DFT results

Q: What does HSE06 give for KScS2 [R-3m]?
A: The Nv*K* for holes (HSE06) is 1.3, the HSE06 hole effective mass along the lightest direction is 0.53 m_e, the maximum effective mass of holes over all directions with the HSE06 hybrid functional is 4.24 m_e, the minimum same-k energy spacing between the topmost valence band and the next near the valence band maximum in HSE06 is 0.07 eV, the assured hole Fermi surface complexity factor (HSE06) is 1.3 and the assured m*_DOS,h (HSE06) is 0.92 m_e.

Task: estimate the r2SCAN+U result for BiCo2BP2O10 [P2_1/m, No. 11].
Answer: maximum magnetic moment on an individual atom 2.63 Bohr magnetons, net magnetization 0.00 T and energy advantage of parallel spin alignment over the best alternative arrangement -2 meV per magnetic atom

Q: What does r2SCAN+rVV10 give for intermetallic NiIn4Sn4 [Cmmm, No. 65]?
A: The formation enthalpy is 0.03 eV/atom.

Task: estimate the HSE06 result for SnSiSe3 [C2/m, No. 12].
Answer: calculated VBM–CBM gap 1.44 eV

Q: What does r2SCAN give for strontium calcium tungsten oxide (Sr2CaWO6) [P2_1/c, No. 14]?
A: The density is 5.93 g/cm^3, the formation energy with respect to competing phases is -38 meV/atom and the cohesive energy is 6.13 eV/atom.

Q: What does r2SCAN give for La2NF [R-3m, No. 166]?
A: The density is 7.04 g/cm^3, the formation energy with respect to competing phases is 60 meV/atom, the cohesive energy is 5.66 eV/atom and the N(EF) is 0.31 per eV per atom.

Q: What does r2SCAN+rVV10 give for titanium zinc oxide (Ti3Zn2O) [P4_132, No. 213] (remark: the magnetic order is undecided)?
A: The maximum magnetic moment on an individual atom is 0.30 Bohr magnetons, the net magnetization is 0.22 T, the modulus of the electron spin polarization P(EF) is 39 % and the energy advantage of parallel spin alignment over the best alternative arrangement is 2 meV per magnetic atom.

Task: estimate the Ziman's formula (on r2SCAN's electron-phonon coupling, with PBEsol's spin-orbit correction) result for hafnium zinc nitride (Hf3ZnN) [Cmcm, No. 63] (spin-orbit: if heavy).
Answer: (1/ρ)(dρ/dT) of the phonon-limited resistivity at 300 K in r2SCAN with any SOC correction 0.366 % per K